Computed values

| crystal | symmetry | system | measured | functional | remark | result |
|---|---|---|---|---|---|---|
| HfTiAl2 | #123 | - | - | optB88-vdW | without LO-TO splitting | highest-frequency Γ mode without LO–TO splitting 295 1/cm |
| Mg2CdZnO4 | #47 | - | - | HSE06 | - | theoretical min. direct gap 2.483 eV; harmonic mean of the directional hole effective masses 0.790 mₑ |
| ZrPtPdAu | #47 | - | - | GGA-PBEsol | - | lowest optical phonon frequency at Γ (imaginary shown as negative) 82.25 1/cm |
| ZnCdSn3O8 | #8 | +1.5% axial strain along [010] at fixed cross-section | - | r²SCAN | - | ε_s 11.4 |
| Mo4IrRh3 | #139 | - | - | HSE06 | - | mean density of states in a window of roughly ±0.4 eV centred on E_F 0.423 states/eV per atom; highest zone-center phonon frequency of the computed cell 232.9 1/cm; formation energy referenced to the P4/mmm phases of MoIr and MoRh -4.801 meV per atom |
| HfTiIr2Ag2Ga2 | #115 | - | - | GGA-PBEsol | - | mean atomic volume 15.6 A^3/atom |
| Mg3Cu2ZnSi2 | #156 | - | - | rVV10 | - | formation energy from the elements 0.02 eV/atom |
| Pt3Si | #140 | - | Pt3Si (phase not stated): formation enthalpy -211 kJ/mol (298 K) | HSE06 | - | formation energy from the elements -0.63 eV/atom |